crystal & space group & functional & result \\
\hline
Li$_3$Ir$_2$H$_9$ & P6$_3$/mmc, No. 194 & r2SCAN & mean Bader charge on lithium atoms 0.91 e; mean Bader charge on iridium atoms -0.07 e; mean Bader charge on hydrogen atoms -0.29 e \\
Ca$_2$Rh$_3$As & R$\bar{3}$m, No. 166 & r2SCAN & mean Bader charge on calcium atoms 1.32 e; mean Bader charge on rhodium atoms -0.72 e; mean Bader charge on arsenic atoms -0.48 e \\
Rb$_3$NaMn$_2$Br$_9$ & P$\bar{3}$m1, No. 164 & r2SCAN+U+rVV10 & mean Bader charge on rubidium atoms 0.88 e; mean Bader charge on sodium atoms 0.86 e; mean Bader charge on manganese atoms 1.40 e; mean Bader charge on bromine atoms -0.70 e \\
CaCuAg & P2$_1$/c, No. 14 & r2SCAN & mean Bader charge on calcium atoms 1.37 e; mean Bader charge on copper atoms -0.63 e; mean Bader charge on silver atoms -0.74 e \\